rev-vdW-DF2 gives CHCH(CH)O adsorbed on Ir(100) (remark: this method missed its lab check) a formation energy (against CH4(g), H2O(g) and H2(g)) of 2.96 eV.

r2SCAN+rVV10//rev-vdW-DF2 predicts that HCO(ads) on CH2CHCHCH2-precovered Ru(0001) with a CH2CHCHCH2 areal density of 2.0 × 10^14 cm⁻² (A = 1.02 nm²) (remark: the same calculation in rev-vdW-DF2 missed its lab check on clean surfaces; an adsorbed state may be short-lived) has a formation energy (against CH4(g), H2O(g) and H2(g)) of 1.22 eV.

optB88-vdW//rev-vdW-DF2 gives CH3CH2O on acac-precovered Rh(111) (1.9 acac/nm²) (1.57 nm² cell, acac: acetylacetonate) (remark: the same calculation in rev-vdW-DF2 missed its lab check on clean surfaces) a formation energy (against CH4(g), H2O(g) and H2(g)) of 1.18 eV.